First-principles data

rev-vdW-DF2 run on SiHN(CH3)2(ads) → SiN(CH3)2(ads) + H(ads) on the Mo(111) surface finished: length of the breaking Si-H bond in the transition state = 1.81 Å, ν_imag of the transition state (magnitude, slab frozen) = 437 cm⁻¹, q_Bader(ads) at the TS = -0.67 e, zero-point energy correction to the forward activation energy = -0.04 eV
rev-vdW-DF2 run on otherwise clean Si(001)-2×1, band of the Si-Si stretch of SiH2 bonded to two Si (mixed with the motion of the slab's own bonds; the higher in wavenumber of 2 such; one mode per cell) at the reacting site before the step SiH2* → Si* + H2(g) (bridging the two atoms of one dimer (Si and Si)), 2.4 nm² cell finished: average length of the bonds undergoing the stretching vibration = 2.337 Å
r2SCAN+rVV10 run on H-terminated Si(001)-(2×1) except at the reaction site, reaction Ge2H6(g) → Ge2H5* + H* (dissociative adsorption) at the two atoms of one dimer (bare Ge and bare Ge), cell cross-section 2.36 nm² parallel to the surface finished: d(Ge–Ge) at the TS (bond formed) = 3.02 Å, R(H-Ge) in the transition-state geometry, new bond = 1.66 Å, transition-state interatomic distance of the Ge–H bond broken in the reaction = 1.84 Å, lower bound on the size of the imaginary frequency along the reaction coordinate at the TS = 176 cm⁻¹
r²SCAN run on a-InGaZnO (In:Ga:Zn = 1:1:2), 13 non-hydroxyl O atoms (those within 4 Å of the defect) at interstitial H (charge -1; as a hydroxyl; nearest metals Zn at 2.4 Å, Zn at 2.5 Å, Zn at 2.6 Å, In at 2.8 Å and Zn at 3.1 Å) (remark: not checked against measurements; a learned potential made the glass; it may ionize in a larger cell; metals trap two of the electrons, and in HSE06 such forms are almost never as stable as charge +1; without the cell's charged background, about 0.2 eV higher per unit of positive charge) finished: site-averaged initial-state O 1s CLBE shift relative to the same sites without the defect = -0.13 eV
B3LYP-D4/C-PCM run on intermediate in the aqueous cleavage of the Si-O bond of Si(CH3)(OH)2-OSi(OH)3 (a cluster model of a low-k organosilicate) by acid hydrolysis with H3O⁺, 3 further explicit waters, etchant at 1 mol/L, associative path; at this point: adduct finished: Si–O_LG distance (LG: leaving group) = 1.911 Å
transition-state theory on r2SCAN+rVV10 run on a-HfO2 (6.7 OH/nm²), reaction APTES → C9H22NO3Si* + H* (by N-H scission; APTES = (3-aminopropyl)triethoxysilane), at a gas pressure of 10 Pa, in a 1.19 nm² simulation cell (remark: this method missed its lab check on sticking probabilities; a higher saddle may lie on the way; an unconfirmed saddle; one patch of a glass that a learned potential made; with estimated vibrations) finished: log10 of the prefactor of the reaction from the adsorbed state in s⁻¹ at 250 °C = 10.7, decadic logarithm of the rate coefficient in s⁻¹ for reaction out of the adsorbed state at 250 °C = -1.1
unimolecular rate theory on r2SCAN-D4//PBE0-D3(BJ) run on gaseous Al(CH3CH(CH2)CH3)2(MeCp), p = 10 Pa, p(N2) = 100 Pa (remark: the same calculation in ωB97M-V missed its lab check on main-group rates) finished: log10(k_tot/s⁻¹) for one-step unimolecular decomposition at 100 °C = -4.1, log10(k_tot/s⁻¹) for one-step unimolecular decomposition at 200 °C = -0.5, log10(k_tot/s⁻¹) for one-step unimolecular decomposition at 300 °C = 1.9, log10(k_tot/s⁻¹) for one-step unimolecular decomposition at 400 °C = 3.6, temperature for a total one-step unimolecular decomposition rate of 0.01 s⁻¹ = 155 °C
PBEsol run on α-cristobalite SiO2(101) with 4.9 single silanols per nm², band of the Si-O stretch of O bonded to Hf and Si (mixed with the Hf-O stretch of O bonded to Hf and Si; motion of the slab's own bonds; one mode per cell) at the reacting site after the step O-H* + HfCp(NMe2)3 → O-Hf(C5H5)(NMe2)2* + HNMe2, 1.6 nm² cell (remark: not checked against measurements; the product may have lower forms) finished: per-cell infrared absorption intensity for light polarized normal to the surface = 150 km/mol
r²SCAN run on 4H-SiC in P63mc, interstitial Ti, in its lowest form at each charge (remark: the spin is unsure; not checked against measurements) finished: (+/0) charge transition level above the VBM = 2.21 eV, linear pressure coefficient of ε(+1/0) − E_VBM = 2 meV/GPa, pressure derivative of the (+1/0) level depth below the conduction-band minimum = 0 meV/GPa
r2SCAN+rVV10 with HSE06 band edges run on 2H-WS2 in P63/mmc, interstitial Ta (remark: a lower state may be missing; a further charge may be stable) finished: highest stable charge state = 2 e, minimum stable charge state = -1 e
LDA run on monoclinic Hf0.5Zr0.5O2 (P21/c) alloyed with Si at 6.25% of the metal sites, lattice-matched to the polar phase's (111) plane under -2% biaxial strain, own minimum-energy orientation, cation disorder from a single Hf15Zr15Si2O64 SQS (remark: not checked against measurements; the monoclinic phase is strongly distorted) finished: min(a_pc, b_pc, c_pc) = 4.971 Å, median of the three pseudocubic lattice parameters = 5.098 Å, pseudocubic long-axis length = 5.297 Å
RPBE//r2SCAN+rVV10 run on rearranged NH2/NH-terminated amorphous Si3N4 after replacement of 0.9 NH2/nm² with Cl, reaction NH2(surface) + 1/2 Cl2(g) → Cl(surface) + 1/2 N2(g) + H2(g), simulation cell with a 1.16 nm² cross-section parallel to the surface (remark: not checked against measurements; its edge-sharing tetrahedra may be unusually reactive; one patch of a glass that a learned potential made) finished: mean reaction energy between zero coverage and this coverage = -0.70 eV
harmonic transition-state theory on optB88-vdW//rev-vdW-DF2 run on decomposition of adsorbed CCH2CH2CCCH2CHC to adsorbed CCH2CH2C and adsorbed CCH2CHC on Ir(211) with 3.7 preadsorbed O atoms per nm², 1.09 nm² of surface per periodic cell (remark: the same calculation in rev-vdW-DF2 missed its lab check on clean surfaces' barriers; the layer rearranges into a higher form than its reference, and a lower one may exist) finished: log10(k_f/s⁻¹) at 200 °C = 2.6, log10(k_f/s⁻¹) at 300 °C = 4.4, log10(k_f/s⁻¹) at 400 °C = 5.6
r²SCAN run on B2 NiAl finished: a = 2.864 Å [measured: a = 2.881 Å (B2)]
r2SCAN-D4//ωB97X-D3(BJ) run on homogeneous gas reaction in which ScCl3 and BH3 swap ligands to yield ScHCl2 and BH2Cl (remark: not checked against measurements) finished: enthalpy of reaction at 298 K = 126.0 kJ/mol
CCSD(T)//ωB97X-D3(BJ) run on gas-phase dissociative electron attachment e⁻ + GaCl2(OMe) → GaCl(OMe) + Cl⁻ (remark: not checked against measurements) finished: 0 K thermochemical limit for the reaction = 0.73 eV